Task: estimate the PBE0-D3(BJ)/SMD//B3LYP-D4 result for the Si–C bond-breaking reaction of Si(OH)3-CH2CH2SiH3 (a cluster modeling SiC or SiCO) with F⁻ in water (3 added explicit waters, c(etchant) = 1 mol/L, along the associative path) (remark: this method missed its lab check).
Answer: ΔG(separated reactants → reactant complex) at 25 °C 9.2 kJ/mol, free energy of the Si–F bond-forming transition state TS1 relative to the isolated reactants at 25 °C 58.8 kJ/mol, Gibbs energy of the addition intermediate at 25 °C measured from the isolated reactants 45.6 kJ/mol, ΔG‡(TS2) with respect to the separated reactants for Si–C scission with H transfer at 25 °C 162.6 kJ/mol and Gibbs free energy of the product complex relative to the separated reactants at 25 °C -58.3 kJ/mol

Task: estimate the ωB97M-V/C-PCM//B3LYP-D4 result for the Si-N bond-breaking reaction in wet etching of silicon nitride by aqueous F⁻ (cluster model Si(NH2)F2-NHSiH3) (3 added explicit waters, c(etchant) = 1 mol/L, along the associative path) (remark: this method missed its lab check).
Answer: ΔG(separated reactants → reactant complex) at 25 °C 27.9 kJ/mol, free energy of the Si–O bond-forming transition state TS1 relative to the isolated reactants at 25 °C 48.9 kJ/mol, G(first intermediate, adduct) − G(separated reactants) at 25 °C 24.0 kJ/mol, Gibbs free energy of TS2 (2 H transfers) relative to the separated reactants at 25 °C 48.7 kJ/mol, ΔG of the second intermediate vs. separated reactants (adduct, 25 °C) 18.5 kJ/mol and G_rel of the 3rd TS (2 H transfers, T = 25 °C, separated reactants as reference) 20.2 kJ/mol